Simulation summary

LDA gives CoNiPt<sub>2</sub> [P-6m2] a DOS near E<sub>F</sub> (about ±0.2 eV) of 1.328 states/eV per atom, a spin polarization P close to the Fermi level of -69.57 % and a largest on-site spin moment of 1.874 μB.
OFR2 gives Al<sub>3</sub>In<sub>4</sub>N<sub>4</sub>P<sub>3</sub> [Imm2] (remark: doubtful: it includes the strain energy of another functional's geometry) an E<sub>f</sub> of -0.4 eV per atom.
HSE12 predicts that RbICl<sub>2</sub> [P6<sub>3</sub>/mmc] has a calculated minimum direct energy gap of 3.867 eV and a hole effective mass m<sub>h</sub>* harmonically averaged over directions of 2.286 m₀.
r2SCAN gives YbNiIn<sub>5</sub> [P4/mmm] a cell volume per atom of 22 Å³/atom.